Simulation summary

According to PET-OMat-S (machine-learned potential), a 2D slab of GeSnS2Se2 (on the lattice of ZrSnS2Se2) has a lowest optical phonon at the zone centre (negative if imaginary) of 67.48 cm⁻¹.

According to PBEsol, GaAl5P6 (Pmm2) (on the lattice of GaAl5As6) has a lowest optical phonon at the zone centre (negative if imaginary) of 86.17 cm⁻¹, a mean electronic relative permittivity of 9.147 and a long-wavelength refractive index (mean over directions) of 3.025.